| Formula | Symmetry | System | Theory | Calculated band gap [eV] |
|---|---|---|---|---|
| PdNiCo10Mn8 | No. 139 | +1.2% (001) biaxial strain | DFT (PBEsol) | 0.0 |